Compound; Case; Functional; Remark; 0/-1 CTL referenced to the 4H-SiC VBM [eV]
V_Si near the interface of SiO2 on the polar faces of 4H-SiC; SiO2 on Si-face 4H-SiC(0001), interface 1, 5.8 Å deep in the 4H-SiC, site with 4 C neighbours; HISS; "one site in one model; a metastable level in HSE06; the defect moves or rebonds away from this site; the same calculation in HSE06 missed its lab check"; 2.65